Computed values

| compound | space group | system | expt. | method | remark | electron effective mass m* [m0] |
|---|---|---|---|---|---|---|
| γ-CuI | - | +1% biaxial strain in the (111) plane | unstrained CuI (F-43m): electron mass = 0.33 m_e | RPBE+U | - | 0.20 |
| B₂NP | Amm2 | at 3 GPa | - | rVV10 | - | 0.42 |
| AlGaSb₂ | P3m1 | - | - | r²SCAN+D3(BJ)-ATM | - | 0.07 |
| HfZrSi₂O₈ | I-4m2 | - | - | DFT (PBE) | doubtful | 2.12 |